BSE on r2SCAN predicts that NH3OF4 in R3 has a X-ray linear dichroism (XLD) at the nitrogen K edge of 26.185 Mb and a Bethe-Salpeter exciton binding energy E_b of the first N 1s absorption peak of 8.9 eV.

BSE on r2SCAN predicts that gamma-NH4Br in P4/nmm has a X-ray linear dichroism (XLD) at the nitrogen K edge of 1.155 Mb and a Bethe-Salpeter exciton binding energy E_b of the first N 1s absorption peak of 1.0 eV.